Simulation summary

crystal; symmetry; theory; result
CoRhGa2; P4/mmm; DFT (r2SCAN); bulk modulus K 199 GPa
Ag2GeTeS2; Imm2; hybrid DFT (HSE06); computed E_gap 1.0 eV